{"formula": "Nb2Se3Te", "sg": "P-6m2", "xc": "optB88-vdW", "DOS near E_F (about ±0.4 eV) [states/eV per atom]": 0.799}
{"formula": "IrGe4", "sg": "P3121", "case": "point defect Bi_{Ge} (site 2 of 3), 1 in 24", "xc": "TM", "DOS near E_F (about ±0.4 eV) [states/eV per atom]": 0.215}